Simulation summary

TPSSh run on RbCdAs (P4/nmm, No. 129), using the KCdAs cell parameters finished: computed minimum direct energy gap = 1.168 eV
GGA-PBEsol run on AgZrRuRh (F-43m, No. 216) finished: elastic constant C44 = 85.09 GPa, Drude plasma energy ħω_p averaged over directions = 4.081 eV, ρ0λ averaged over transport directions = 9.996 10⁻¹⁶ Ω m², Hill-averaged Poisson ratio = 0.398
r²SCAN run on stannite Cu2HgGeS4 finished: lowest zone-center optical phonon frequency (negative if imaginary) = 44.48 cm^-1, average κL at 300 K = 1.968 W/m·K, lattice thermal conductivity perpendicular to the c axis at 300 K = 2.263 W/m·K, average lattice thermal conductivity of the isotopically pure crystal at 300 K = 1.982 W/m·K
PET-OMAD-S+D3(BJ) (machine-learned potential) run on Mg3Nb2O8 (R-3m, No. 166) finished: elastic constant C11 = 78.53 GPa, elastic constant C12 = 219.5 GPa, elastic constant C13 = 59.56 GPa, elastic constant C33 = 248.9 GPa, elastic constant C44 = 73.43 GPa
GGA-PBEsol run on ordered Mg0.5Zn0.5S0.5Se0.5 (P63mc, No. 186), at 4 GPa finished: volume per atom = 21.3 A^3/atom
r2SCAN+D3(BJ) run on Ti3Sn2S5Se5 (P3m1), at 6 GPa finished: mean density of states in a window of roughly ±0.4 eV centred on EF = 0.227 states/eV per atom
SOGGA11 run on ordered Hf2In0.5Al0.5 (P-6m2, No. 187) finished: mean density of states in a window of roughly ±0.2 eV centred on EF = 1.038 states/eV per atom
r²SCAN run on Ba2AlSi (Amm2) finished: formation energy from the elements = -0.39 eV/atom